Within PBEsol ΔSCF on r²SCAN+rVV10 geometries, a Si atom (bonded to 2 H and 2 Cl, and to N of the surface) of intact adsorbed SiH2Cl2 on silicon (100) surface (2×1) whose dimers each carry one hydrogen atom and one NH₂ group, with all the groups on the same side of the row (coverage 0.85 per nm²) (remark: its lab check passed, but had no case like this; at best metastable, as a reacted form is lower) is found to have a binding energy Eb of the silicon 2p3/2 level with respect to the vacuum level of the surface without adsorbates (calibrated to one measured line) of 105.83 eV and a Si 2p3/2 chemical shift referenced to the substrate's own Si 2p3/2 line of 2.44 eV.